DFT results

trigonal Ti3Mn8Al [P3m1] was studied in DFT (r2SCAN), where its net magnetic moment μ equals 0.0 Bohr magnetons per atom.